We ran r²SCAN on TiRhMnTe4 (P1) and found that its formation energy per atom is -0.58 eV atom⁻¹. When Zn8Nb3Ta (P3m1) is calculated with r²SCAN, the formation energy per atom is -0.21 eV atom⁻¹.